compound & system & method & remark & mean H-Al ICOHP (added H bonded to 2 Al) [eV] & mean H-Al bond order ICOBI (added H bonded to 2 Al) \\
\hline
initially bare Al(100), after adsorbing 25.1 H per nm² & 1.27 nm² cell & r2SCAN+rVV10 & a rebuilt layer, which a real surface needn't reach; from a provisional projection & -3.29 & 0.40 \\